Simulation summary

## Ag3 Ba3 Ca2 Pd3 Sr1 (C2, no. 5)
r2SCAN meta-GGA results
B0: 34 GPa

## Zr6GaBi (Pm-3)
r2SCAN meta-GGA results
N(E) within ~0.4 eV of EF: 1.150 states/eV per atom

## In2 Ru1 (P4/mmm, no. 123)
r2SCAN meta-GGA results
N(E) within ~0.4 eV of EF: 0.444 states/eV per atom

## Zr2CuGe4 (Cmcm), (001) surface, 9.4 Å film
r2SCAN meta-GGA results
work function Φ: 4.3 eV

## Cu1 Fe2 Hf3 (P4/mmm, no. 123), (110) face, slab thickness = 10.9 Å
SevenNet-0 (machine-learned potential) results
surface energy per unit area: 1.8 J/m2

## NiGa4Al (I4/mcm), Zn substituting for Ga, 1 in 16
TM results
remark: doubtful
N(E) within ~0.4 eV of EF: 0.283 states/eV per atom

## D022 Pd3In, titanium-on-palladium substitution (site 2 of 2), 1 out of 24
DFT-LDA results
remark: doubtful: it includes the strain energy of another functional's geometry
energy of substitution: -0.6 eV

## rhombohedral perovskite LaCuO3, chlorine-on-copper substitution, 1 out of 8
DFT (PBEsol) results
remark: doubtful
energy of substitution: 3.7 eV

## H1 La1 O1 (F-43m, no. 216), (110) face, slab thickness = 9.9 Å
r2SCAN+rVV10 results
IP: 4.5 eV

## Pb3CdSn2S6 (P-1), Sb substituting for Pb (site 1 of 2), 1 in 9
HSE06 hybrid DFT results
computed width of the largest electronic gap close to EF: 0.764 eV
computed gap between the highest occupied and lowest unoccupied levels: 0.000 eV

## hexagonal tantalum diboride, (10-11) face, slab thickness = 12.4 Å
v2-sregTM results
work function Φ: 4.4 eV
experiment: TaB2 (P6/mmm): work function = 4.06 eV (extrapolated to 0 K from linear high-temperature dependence)

## Co3 Ir4 Ru1 (P4/mmm, no. 123), (110) face, slab thickness = 5.6 Å
r2SCAN meta-GGA results
remark: doubtful
average nearest-neighbor distance: 2.562 Å
height difference between the highest and lowest nuclei in the film: 3.687 Å
shortest interatomic distance d_min: 2.548 Å

## Ni1 O6 Sr4 (R-3c, no. 167), selenium-on-oxygen substitution, x_Se = 8.33%
r2SCANh results
remark: doubtful: the moment doesn't fit the electron count, so bands are partly filled on this k-mesh
computed width of the largest electronic gap close to EF: 0.636 eV
computed gap between the highest occupied and lowest unoccupied levels: 0.000 eV
net magnetic moment of the simulation cell (spin only): 1 μ_B
largest single-site spin moment (m_max): 0.680 μ_B

## In1 Pt1 Rh2 (I4/mmm, no. 139), neutral indium-on-platinum antisite defect, 32 atoms per supercell, pure elements as reference
DFT (PBEsol) results
formation energy: -0.6 eV

## Fe1 La1 Si3 (I4mm, no. 107), (100) face, slab thickness = 6.2 Å
r2SCAN meta-GGA results
average nearest-neighbor distance: 2.437 Å
height difference between the highest and lowest nuclei in the film: 4.170 Å
shortest interatomic distance d_min: 2.220 Å

## beta-UCdO4, (010) face, slab thickness = 14.1 Å
HSE06 hybrid DFT results
IP: 7.8 eV

## A15 Nb3Au, vanadium-on-niobium substitution, x_V = 8.33%
r2SCAN+D3(BJ) results
N(E) within ~0.4 eV of EF: 1.044 states/eV per atom
spin polarisation near the Fermi level: 8.85 %
net magnetic moment of the simulation cell (spin only): 3.82 μ_B
largest single-site spin moment (m_max): 1.621 μ_B

## Cl4 I2 Te1 Tl2 (I4/m, no. 87)
HSE06 hybrid DFT results
a: 7.553 Å
unit-cell edge length c: 11.20 Å
mass density: 4.844 g/cc
average nearest-neighbor distance: 2.816 Å
average nearest-neighbor distance for iodine atoms: 2.937 Å

## Au2 Ba1 Mg5 (Immm, no. 71)
PET-OMAD-S (machine-learned potential) results
shear modulus (VRH average): 17.41 GPa
E_Hill: 45.68 GPa
polycrystalline Poisson's ratio ν (Hill average): 0.312
polycrystalline longitudinal sound velocity: 3.368 km/s
polycrystalline shear wave velocity: 1.762 km/s
θD^el: 203.0 K

## Hf3 Lu4 O12 (P-1, no. 2), (010) face, slab thickness = 12.1 Å
HSE06 hybrid DFT results
surface energy per unit area: 1.3 J/m2

## TaMo2Si6 (C2/m), (100) surface, 5.9 Å film
vdW-DF3-opt1 results
N(E) within ~0.2 eV of EF: 0.412 states/eV per atom

## tetradymite-type Sb2SeTe2, aluminum-on-antimony substitution, 1 out of 14
optB88-vdW results
remark: doubtful: it includes the strain energy of another functional's geometry
energy of substitution: -1.0 eV

## Ba2 Cu2 Hf1 S5 (C2/m, no. 12)
HSE06 hybrid DFT results
remark: doubtful: it includes the strain energy of another functional's geometry
formation energy from the elements: -1.6 eV per atom

## Hf2 Pt1 Se4 Te2 (Cm, no. 8)
vdW-DF3-opt2 results
V/N: 25 A^3/atom

## Ba2 Na1 O6 Ru1 (Fm-3m, no. 225)
r2SCAN meta-GGA results
a: 8.248 Å
mass density: 5.857 g/cc
average nearest-neighbor distance: 2.123 Å
shortest interatomic distance d_min: 1.878 Å

## Hf2 Mo1 Zn2 (Cmmm, no. 65), (100) face, slab thickness = 3.6 Å
r2SCAN+SOC results
work function Φ: 3.5 eV

## Ag2 Ge1 Hg1 S1 Se3 (Cm, no. 8), (010) face, slab thickness = 12.4 Å
MS-B86bl results
CBM depth below vacuum: 4.8 eV

## Ge1 Ir1 Mg1 (P-62m, no. 189)
DFT (PBEsol) results
c44: 45.58 GPa
polycrystalline Poisson's ratio ν (Hill average): 0.336
polycrystalline longitudinal sound velocity: 4.756 km/s
polycrystalline shear wave velocity: 2.363 km/s
θD^el: 314.7 K

## Au3 In3 Pd2 (P31m, no. 157)
r2SCAN meta-GGA results
a: 7.197 Å
unit-cell edge length c: 3.294 Å

## K1 S2 Ti1 (R3m, no. 160), (11-20) face, slab thickness = 5.3 Å
r2SCAN meta-GGA results
average nearest-neighbor distance: 2.554 Å
height difference between the highest and lowest nuclei in the film: 4.793 Å
shortest interatomic distance d_min: 2.323 Å

## phi-AgIn2 (I4/mcm, no. 140), gold-on-silver substitution, 1 out of 8
DFT (PBEsol) results
energy of substitution: -0.4 eV

## Ni5 Pt6 Si1 (Cmmm, no. 65)
DFT-LDA results
magnetic moment: 0.3 μ_B/atom